First-principles data

TASK predicts that orthorhombic Mg₄La₃Ag₄ (Immm, orthorhombic) has an average DOS within approximately ±0.4 eV of the Fermi level of 0.720 states/eV per atom.
DFT (r2SCAN) predicts that a neutral Ag-on-Zn antisite defect (next to 4 Ag, 4 Rh and 6 Zn) in tetragonal Rh₂AgZn₃ (P4/mmm, tetragonal) (24-atom cell) has an average DOS within approximately ±0.4 eV of the Fermi level of 0.343 states/eV per atom.
DFT (LDA) gives tetragonal MoWFe₆Si₄ (I4/mmm, tetragonal) an average DOS within approximately ±0.4 eV of the Fermi level of 0.635 states/eV per atom.
DFT (r2SCAN) predicts that monoclinic Ca₂AgZn₅ (P2₁/m, monoclinic) has an average DOS within approximately ±0.4 eV of the Fermi level of 0.444 states/eV per atom.